Simulation summary

Ti2TaO6 (C2/m)
functional: r²SCAN linear response
remark: above the gap, and may be far too high
energy width of the spin-wave dispersion from a linear-response (LR) calculation: 807 meV